First-principles data

Compound; Space group; Case; Theory; Remark; Result
ScSbSe2Te; R3m; freestanding sheet, 3L; PET-OMat-S+D3(BJ) (machine-learned potential); -; energy of cleavage 0.51 J/m²
Cd3SeTe2; P3m1; -; PBE0@PBE; -; "calculated widest gap in the density of states around E_F 1.730 eV; calculated energy of the lowest unoccupied state relative to the highest occupied state 1.730 eV"
BiY2O2; I4/mmm; oxygen-site sulfur, S doping level: 25%; DFT-PBE; -; "cell length a 4.057 angstrom; lattice constant c 13.76 angstrom; mean dopant-site bond length (CN = 4) 2.504 angstrom; lattice volume change on a per-atom basis 10.34 %"
YSc2AlN4; R3m; -; PBEsol0; -; calculated band gap 1.78 eV
GaScZnO4; Imma; -; DFT-PBE; -; "hole eff. mass (directional harmonic avg.) 1.337 mₑ; isotropic shear modulus μ (Hill approximation) 70.53 GPa; modulus of elasticity (Hill average) 183.6 GPa; highest Gamma-point phonon wavenumber of the calculated cell 633.5 cm⁻¹; ΔE_mix vs. Fd-3m ZnGa2O4 and Fd-3m ZnSc2O4 31.11 meV per atom; Poisson's ratio from the Hill-averaged bulk and shear moduli 0.302"
CsRb3H4; Pm-3m; -; DFT-PBEsol; -; "v_L (polycrystal) 2.781 km s⁻¹; polycrystalline transverse sound velocity 1.688 km s⁻¹; Debye temperature derived from elastic moduli 184.2 K"
MoAl5; R-3c; neutral Mo-on-Al antisite (next to 10 Al and 2 Mo), 48-atom cell, Mo-rich; MACE-MPA-0 (machine-learned potential); -; E_f 0.03 eV
WGeSi; I4mm; -; DFT-PBE; -; "cell length a 3.287 angstrom; lattice constant c 8.086 angstrom; calculated density 10.82 g/cc; average distance from each atom to its closest neighbor 2.650 angstrom; shortest interatomic distance 2.648 angstrom"
ordered Ga0.5Al0.5P; P3m1; aluminum-site zinc, on 1 of 9 sublattice sites; optB88-vdW; doubtful: it includes the strain energy of another functional's geometry; substitution energy 1.77 eV
potassium hexafluorocobaltate(III); Fm-3m; -; DFT-PBEsol; -; volume per atom 16.6 Å³/atom
ZnCd3S3Se; Amm2; -; DFT-PBE; -; volume per atom 25.4 Å³/atom
Li9Bi2Sb; Immm; (001) surface, 21.0 Å film; optB88-vdW; -; ionisation energy 4.31 eV